DFT results

DFT (PBEsol) predicts that Pd diffusion along the Σ9 (221)[1-10] symmetric tilt grain boundary in fcc Au (remark: the same calculation in r2SCAN missed its lab check) has an energy of substitutional Pd above the most favourable Pd configuration there of 0.00 eV, a ΔE(Pd_Au–V_Au) vs. the lowest-energy Pd configuration there of 0.56 eV and an energy of the Pd interstitial/interstitialcy relative to the lowest-energy Pd configuration there of 0.89 eV.